PBE0 predicts that BaTiO3 (Pmm2) (-1% biaxial strain in the (100) plane) has a calculated max. energy gap near E_F of 4.106 eV and a calculated HOMO-LUMO energy gap ΔE_HL of 4.106 eV. As measured, unstrained BaTiO3 (tetragonal, P4mm) has a band gap of 3.2 eV (approximate).
SCC-DFTB (tight binding) predicts that a neutral Ag vacancy in Ag (Fm-3m) (27-atom cell) has an average DOS within approximately ±0.4 eV of the Fermi level of 0.331 states/eV per atom.
PBEsol predicts that Hf3Ge2 (P4/mbm) has an average DOS within approximately ±0.4 eV of the Fermi level of 0.629 states/eV per atom.
LDA gives BeZn3S3Se(11-20) (R3m) (5.6 Å thick film) an ionization energy of 6.1 eV.
PET-OMat-S (machine-learned potential) predicts that a neutral missing calcium atom in C15 CaAl2 (Fd-3m) (in the calcium-rich limit, using a cell of 24 atoms) has an E_f of 2.1 eV.
rev-vdW-DF2 predicts that HfZrTi2Si8 (Cm) (remark: doubtful: it includes the strain energy of another functional's geometry) has a formation energy of -0.6 eV/atom.
PBEsol gives EuCo2As2(101) (I4/mmm) (7.4 Å thick film) a surface formation energy of 1.2 J/m².
r²SCAN predicts that As substituting for S in CdZnSeS (Pmm2) (1 in 8) has a substitutional energy of 2.5 eV.